{"formula": "ordered WSe1.5Te0.5", "sg": "P3m1", "case": "neutral Se-on-Te antisite (SeTe) (site 1 of 2), 36-atom supercell, referenced to the pure elements", "xc": "rev-vdW-DF2", "formation energy E_f [eV]": -0.90}
{"formula": "ordered AgBr0.5I0.5", "sg": "P63mc", "case": "ultrathin sheet, 2-layer stack", "xc": "PBE0@PBE", "remark": "doubtful", "electron affinity (EA) [eV]": 4.16}